Calculations on YHBrI (P-3m1) with r2SCAN+D3(BJ) yield a formation energy of -1.75 eV per atom. With hybrid DFT (HSE06), we obtain for ZrCrAlC (zirconium chromium aluminum carbide) (P-6m2, #187) (remark: doubtful: it includes the strain energy of another functional's geometry) a formation energy of -0.28 eV per atom. Calculations on Mg2Pd3As2 (magnesium palladium arsenide) (C2/m, #12) with hybrid DFT (HSE06) (remark: doubtful: it includes the strain energy of another functional's geometry) yield a formation energy of -0.68 eV per atom. Calculations on Bi2Si3O9 (P63/m, #176) with DFT (r2SCAN) yield a formation energy of -2.45 eV per atom. With DFT-PBEsol, we obtain for MoNbAs3 (molybdenum niobium arsenide) (C2/m, #12) a formation energy of -0.38 eV per atom. With PET-OMat-S (machine-learned potential), we obtain for Li2SrAsH (Cmcm, #63) a formation energy of -0.77 eV per atom. Calculations on Ti3MoRh2 (P-3m1) with DFT (r2SCAN) yield a formation energy of -0.70 eV per atom. With hybrid DFT (HSE06), we obtain for Zr3V3C (Fd-3m) a formation energy of -0.22 eV per atom. With BEEF-vdW, we obtain for Sn2BiSb3Te8 (R3m, #160) (remark: doubtful: it includes the strain energy of another functional's geometry) a formation energy of -0.18 eV per atom. Calculations on intermetallic Ta8NiPt3 (P422, #89) with vdW-DF-cx yield a formation energy of -0.37 eV per atom. With SevenNet-l3i5 (machine-learned potential), we obtain for SrPdF6 (strontium palladium fluoride) (R-3m, #166) a formation energy of -2.34 eV per atom. With PET-OMAD-S+D3(BJ) (machine-learned potential), we obtain for ordered ZnS0.4Se0.2Te0.4 (R3m, #160) a formation energy of -0.54 eV per atom. Calculations on ordered InCl0.6I0.4 (C2/m, #12) with DFT-PBEsol (remark: doubtful: it relaxed to a cell whose proportions differ from the given one's by over 8%) yield a formation energy of -0.67 eV per atom. With hybrid DFT (HSE06), we obtain for AgCdGaTe2Se (Cc, #9) a formation energy of -0.50 eV per atom. With OFR2, we obtain for Mo3WCr2Pd2N2 (Fmmm) (remark: doubtful: it includes the strain energy of another functional's geometry) a formation energy of -0.16 eV per atom. Calculations on Hf3S5Te (P31m, #157) with PET-OMat-S+D3(BJ) (machine-learned potential) yield a formation energy of -1.55 eV per atom.